Calculated properties

Ti6Zn4AlCd (C2/m) by PBEsol => energy relative to the composition-weighted average of Ti3Zn2Cd and Ti3Zn2Al in their Cmmm forms -0.235 meV atom⁻¹, Voigt-Reuss-Hill Poisson ratio ν_VRH 0.332, speed of sound (longitudinal, polycrystalline) 5.367 km s⁻¹, speed of sound (shear waves, polycrystal) 2.693 km s⁻¹, Debye temperature derived from elastic moduli 360.8 K